Au12CuIn3 (space group P4/mmm, tetragonal), neutral vacant In site (site 2 of 2), relative to the pure elements, supercell of 32 atoms by HSE06 (remark: doubtful: it includes the strain energy of another functional's geometry) => defect formation energy 0.9 eV
ScAlN2(11-20) (space group P3m1, trigonal), film thickness 6.6 Å by mBEEF => calculated smallest direct gap 2.689 eV
Mo4Co3NiGe4 (space group Pm, monoclinic) by PET-OMat-S (machine-learned potential) => energy of formation -0.2 eV per atom
Si2CSn(100) (space group Fmm2, orthorhombic), film thickness 9.2 Å by PBEsol => calculated band gap 0.7 eV
Sr8RhAu2 (space group C2/m, monoclinic), Au-site Cu, 1 of 6 replaced by HSE06 => density of states within about 0.4 eV of the Fermi level 0.579 states/eV per atom
Pd3Au2Cu3 (space group Pmmm) by PBEsol => density of states within about 0.4 eV of the Fermi level 0.548 states/eV per atom
CaLaY2Ru (space group P4/mmm, tetragonal), neutral vacant Y site (site 1 of 2), supercell of 30 atoms by r2SCAN => mean outward shift of the defect site's first shell of neighbours -0.236 Å, largest shift of a host atom 1.038 Å
GdSn2 (space group Cmcm, orthorhombic) by WC => net moment 2.4 μB per atom